DFT results

* CuNO3 (copper(I) nitrate) (space group R-3c): r2SCAN+U+rVV10 net spin moment 0.0 μB/atom
* Ni3Sb2S2 (space group C2/m): DFT-r2SCAN modulus of rigidity 25 GPa, tensile modulus 66 GPa
* Sc4HfN5 (space group I4/mmm): DFT-r2SCAN D_calc 6.25 g/cm³, formation energy ΔE_cp relative to the most competing phases 16 meV/atom, cohesive energy 6.82 eV per atom, total DOS at the Fermi energy 0.13 per eV per atom
* Co2Ga4O9 (space group C2/m): DFT-r2SCAN compression modulus 191 GPa
* Cu4Si4As4SeS3 (space group Pm): DFT-HSE06 theoretical energy band gap 1.2 eV
* Cd4Se3S (space group P-43m): DFT-r2SCAN compression modulus 54 GPa
* Na7AgSi8O8N8 (space group P1): r2SCAN+rVV10 D_calc 3.32 g/cm³, formation energy ΔE_cp relative to the most competing phases 44 meV/atom, cohesive energy 5.33 eV per atom
* Ca7Nb2O12 (space group P2/c): DFT-r2SCAN atomic volume 13 Å3/atom